Computed values

Q: What does DD-RSH-CAM give for Si-site Zn in alpha-quartz SiO2 (space group P3_221) (remark: the host's gap may be too wide)?
A: The E(-/2-) - E_VBM is 5.47 eV and the E_CBM - E(-/2-) is 5.46 eV.

Task: estimate the r2SCAN with HSE06 band edges result for Y on Si's site in 4H-SiC (space group P63mc) (on the 2a site with 4 C neighbours at a mean 1.88 Å) (remark: less sure for a partly filled d or f shell; the host's gap may be too narrow; this method missed its lab check).
Answer: E(+/0) - E_VBM 0.45 eV, E_CBM - E(+/0) 2.69 eV, E(0/-) - E_VBM 0.99 eV and E_CBM - E(0/-) 2.15 eV

Q: What does r2SCAN give for C at an interstitial site in wurtzite AlN (in its lowest form at each charge) (remark: not checked against measurements)?
A: The E(2+/+) - E_VBM is 1.52 eV, the pressure derivative of the (+2/+1) level position above the valence-band maximum is 4 meV/GPa and the d(EC − ET)/dp, +2/+1 level is 38 meV/GPa.

Q: What does HSE06 give for a single N-for-O substitution in an amorphous oxide with cation composition In:Ga:Zn = 1:3:2 (at an O site originally bonded to Ga at 1.89 Å, Zn at 1.99 Å, Zn at 1.99 Å, Zn at 2.00 Å) (remark: a learned potential made the glass; not checked against measurements, and a related check on crystals missed; one site in one model)?
A: The E(+/-) - E_VBM is 1.79 eV.

Q: What does HSE06 give for P_Se point defect in suspended monolayer 1T-ZrSe2 (remark: a shallow level, mostly set by the cell's size; depends on the cell's size; one charge is never the lowest in HSE06 (negative U); such values missed their lab check)?
A: The E(0/-) - E_VBM is 0.20 eV, the E_CBM - E(0/-) is 1.00 eV and the defect level ε(0/-1) with respect to the vacuum level is -5.98 eV.

Q: What does HSE06 give for substitutional Pt on the W site in freestanding 2H-WSe2 monolayer (remark: such values missed their lab check)?
A: The E(+/0) - E_VBM is 0.33 eV, the E_CBM - E(+/0) is 1.75 eV, the defect level ε(+1/0) with respect to the vacuum level is -5.14 eV, the E(0/-) - E_VBM is 1.37 eV, the E_CBM - E(0/-) is 0.71 eV and the defect level ε(0/-1) with respect to the vacuum level is -4.11 eV.

Q: What does G₀W₀@r2SCAN + r2SCAN+rVV10 relaxation energies give for interstitial Si in zinc-blende GaSb (space group F-43m) (remark: an unsure finite-size correction; a lower state may be missing; spin-orbit coupling matters here, and is left out; a charge may not be stable; not converged with the cell's size; not checked against measurements)?
A: The E(2+/+) - E_VBM is 0.64 eV, the E(+/0) - E_VBM is 0.66 eV and the E(0/-) - E_VBM is 0.98 eV.

Task: estimate the dielectric-dependent range-separated hybrid r2SCAN result for O2-for-S substitution in a free-standing octahedral (1T) ZrS2 monolayer (remark: the same atoms are lower as another defect; no stable state was found at the charge between them; such values missed their lab check).
Answer: E(0/2-) - E_VBM 2.55 eV, E_CBM - E(0/2-) 0.31 eV and defect level ε(0/-2) with respect to the vacuum level -4.96 eV

Task: estimate the G₀W₀@r2SCAN + r2SCAN relaxation energies result for N-site S in Si2ON2 (space group Cmc2_1) (remark: a charge may not be stable; the host's gap may be too narrow; the carriers probably lie mostly on the host's atoms; not converged with the cell's size; not checked against measurements).
Answer: E(-/2-) - E_VBM 6.32 eV

Task: estimate the HSE06 result for interstitial O in amorphous Ga-Zn oxide (Ga:Zn = 1:2) (at a site where it rests at charge 0 as a peroxide ion, with O bonded to Ga at 1.95 Å, Zn at 2.07 Å, Zn at 2.25 Å, and O bonded to Zn at 2.07 Å, Zn at 2.09 Å) (remark: a learned potential made the glass; not checked against measurements, and a related check on crystals missed; one site in one model).
Answer: E(0/2-) - E_VBM 1.25 eV

Q: What does r2SCAN give for antisite N on the Si sublattice in β-Si3N4 (net spin 1 μB at charge 0 and 0 μB at charge -1, in a metastable form at charge -1) (remark: this method missed its lab check)?
A: The E(0/-) - E_VBM is 1.84 eV and the E_CBM - E(0/-) is 3.15 eV.

Q: What does DD-r2SCAN give for a defect pair of Ga-site B and a N self-interstitial in wurtzite GaN (in its lowest form at each charge) (remark: not checked against measurements)?
A: The E(0/-) - E_VBM is 2.74 eV, the pressure derivative of the (0/-1) level position above the valence-band maximum is 4 meV/GPa and the d(EC − ET)/dp, 0/-1 level is 34 meV/GPa.

Task: estimate the DD-RSH-CAM result for K on Ge's site in GeSi3 (space group P-4m2) (an ordered alloy) (remark: a charge may not be stable; this method missed its lab check).
Answer: E(+/0) - E_VBM 0.45 eV, E_CBM - E(+/0) 0.44 eV, E(0/-) - E_VBM 0.51 eV and E_CBM - E(0/-) 0.38 eV

Task: estimate the r2SCAN result for Ag on Hf's site in monoclinic HfO2 (space group P21/c) (net spin 0 μB at charge +1 and 1 μB at charge 0) (remark: one charge is never the lowest (negative U); this method missed its lab check).
Answer: E(+/0) - E_VBM 0.46 eV and E_CBM - E(+/0) 4.12 eV

Task: estimate the r2SCAN+rVV10 result for N on Se's site in free-standing monolayer SnSe (puckered) (remark: an unsure charge correction; such values missed their lab check).
Answer: E(-/2-) - E_VBM 1.54 eV, E_CBM - E(-/2-) -0.15 eV and defect level ε(-1/-2) with respect to the vacuum level -3.12 eV

Q: What does dielectric-dependent range-separated hybrid r2SCAN give for As on S's site in free-standing monolayer 1T-HfS2 (remark: such values missed their lab check)?
A: The E(0/-) - E_VBM is 1.30 eV, the E_CBM - E(0/-) is 1.75 eV and the defect level ε(0/-1) with respect to the vacuum level is -6.19 eV.

Task: estimate the r2SCAN+rVV10 result for Si_Sn point defect in suspended monolayer 1T-SnS2 (remark: the carrier is lower when delocalised; one charge is never the lowest in HSE06 (negative U); such values missed their lab check).
Answer: E(2+/+) - E_VBM 0.31 eV, E_CBM - E(2+/+) 1.64 eV, defect level ε(+2/+1) with respect to the vacuum level -6.80 eV, E(+/0) - E_VBM -0.40 eV, E_CBM - E(+/0) 2.36 eV and defect level ε(+1/0) with respect to the vacuum level -7.52 eV

Q: What does HSE06 give for Ta at an interstitial site in scandium aluminum nitride ScAl7N8 (space group Cm) (an ordered alloy) (remark: a lower state may be missing; spin-orbit coupling matters here, and is left out; less sure for a partly filled d or f shell; an unsure finite-size correction; the host's gap may be too narrow; this method missed its lab check)?
A: The E(5+/4+) - E_VBM is 1.45 eV and the E_CBM - E(5+/4+) is 3.93 eV.

Task: estimate the DD-r2SCAN result for Ga-site Fe in beta-Ga2O3 (space group C2/m) (in its lowest form at each charge) (remark: the spin is unsure; not checked against measurements).
Answer: E(+/0) - E_VBM 0.96 eV, pressure derivative of the (+1/0) level position above the valence-band maximum 17 meV/GPa and d(EC − ET)/dp, +1/0 level 28 meV/GPa

Task: estimate the r2SCAN result for a vacancy of O in MgO (space group Fm-3m) (in its lowest form at each charge) (remark: not checked against measurements).
Answer: E(+/0) - E_VBM 3.10 eV, pressure derivative of the (+1/0) level position above the valence-band maximum -3 meV/GPa and d(EC − ET)/dp, +1/0 level 64 meV/GPa

Q: What does HSE06 give for S-site C in Ge4Se3S (space group P-1) (an ordered alloy) (remark: may be too deep; a charge may not be stable)?
A: The E(-/2-) - E_VBM is 0.38 eV and the E_CBM - E(-/2-) is 1.09 eV.

Task: estimate the r2SCAN+rVV10 + SOC result for Ta on Mo's site in free-standing monolayer 2H-MoTe2 (remark: such values missed their lab check).
Answer: E(0/-) - E_VBM 0.32 eV, E_CBM - E(0/-) 0.72 eV and defect level ε(0/-1) with respect to the vacuum level -4.63 eV

Task: estimate the HSE06 result for substitutional Te on the W site in freestanding 2H-WTe2 monolayer (remark: such values missed their lab check).
Answer: E(+/0) - E_VBM 0.13 eV, E_CBM - E(+/0) 1.40 eV, defect level ε(+1/0) with respect to the vacuum level -4.87 eV, E(0/-) - E_VBM 0.90 eV, E_CBM - E(0/-) 0.62 eV and defect level ε(0/-1) with respect to the vacuum level -4.09 eV

Task: estimate the r2SCAN+rVV10 + SOC result for substitutional CO on the N site in a freestanding h-BN monolayer (remark: such values missed their lab check).
Answer: E(+/0) - E_VBM -0.26 eV, defect level ε(+1/0) with respect to the vacuum level -6.30 eV, E(0/-) - E_VBM 2.74 eV and defect level ε(0/-1) with respect to the vacuum level -3.30 eV

Task: estimate the dielectric-dependent range-separated hybrid r2SCAN result for in-plane C_S + V_S pair in a suspended 2H-MoS2 monolayer (remark: such values missed their lab check).
Answer: E(+/0) - E_VBM 0.24 eV, E_CBM - E(+/0) 2.52 eV, defect level ε(+1/0) with respect to the vacuum level -6.42 eV, E(0/-) - E_VBM 1.58 eV, E_CBM - E(0/-) 1.18 eV and defect level ε(0/-1) with respect to the vacuum level -5.08 eV

Task: estimate the r2SCAN result for a vacancy of In next to interstitial H in CuAu-I ordered InGaAs2 (space group P-4m2) (an ordered alloy, in its lowest form at each charge) (remark: one charge would lose its carrier to a band; not checked against measurements).
Answer: E(0/-) - E_VBM -0.03 eV, pressure derivative of the (0/-1) level position above the valence-band maximum 2 meV/GPa and d(EC − ET)/dp, 0/-1 level 94 meV/GPa

Q: What does r2SCAN with HSE06 band edges give for Ta at an interstitial site in hexagonal La2O3 (space group P-3m1) (remark: a lower state may be missing; spin-orbit coupling matters here, and is left out; less sure for a partly filled d or f shell; r2SCAN misplaces the host's 4f levels; a charge may not be stable; the host's gap may be too narrow)?
A: The E(3+/2+) - E_VBM is 3.62 eV, the E_CBM - E(3+/2+) is 1.66 eV, the E(2+/+) - E_VBM is 3.80 eV and the E_CBM - E(2+/+) is 1.49 eV.

Q: What does HSE06 give for S-doped puckered SnS monolayer, S on the Sn sublattice, free-standing (remark: the same atoms are lower as another defect; such values missed their lab check)?
A: The E(2+/0) - E_VBM is 0.25 eV, the E_CBM - E(2+/0) is 1.99 eV and the defect level ε(+2/0) with respect to the vacuum level is -4.96 eV.

Q: What does HSE06 give for Al-site Ge in MgAl2O4 spinel (remark: the host's gap may be too narrow; this method missed its lab check)?
A: The E(+/-) - E_VBM is 5.49 eV and the E_CBM - E(+/-) is 1.69 eV.

Q: What does DD-RSH-CAM give for Mg on Ge's site in rutile GeO2 (space group P42/mnm) (remark: the host's gap may be too wide)?
A: The E(0/-) - E_VBM is 1.71 eV, the E_CBM - E(0/-) is 3.52 eV, the E(-/2-) - E_VBM is 2.04 eV and the E_CBM - E(-/2-) is 3.20 eV.

Q: What does HSE06 give for a defect pair of Hf-site Al and an O-site vacancy in hafnium zirconium oxide HfZrO4 (space group Pc) (an ordered alloy, in its lowest form at each charge) (remark: its two charges lie on unlike sites or axes; not checked against measurements)?
A: The E(+/0) - E_VBM is 4.14 eV, the pressure derivative of the (+1/0) level position above the valence-band maximum is -43 meV/GPa and the d(EC − ET)/dp, +1/0 level is 54 meV/GPa.

Task: estimate the r2SCAN with HSE06 band edges result for Ce-site Al in ceria (CeO2) (remark: r2SCAN misplaces the host's 4f levels; the host's gap may be too narrow; the carriers probably lie mostly on the host's atoms; this method missed its lab check).
Answer: E(3+/2+) - E_VBM 0.64 eV, E_CBM - E(3+/2+) 2.99 eV, E(2+/+) - E_VBM 1.05 eV, E_CBM - E(2+/+) 2.58 eV, E(+/-) - E_VBM 1.59 eV and E_CBM - E(+/-) 2.04 eV